Calculated properties

M-YTaO4 (C2/c), Mo substituting for Ta, 25% Mo
functional: AM05
total spin moment per cell: 1 Bohr magnetons
maximum atom-resolved spin moment: 0.712 Bohr magnetons

KCN4HO5 (Cc), neutral N vacancy (site 3 of 4), 24-atom cell
functional: PBEsol
total spin moment per cell: 1 Bohr magnetons
maximum atom-resolved spin moment: 0.282 Bohr magnetons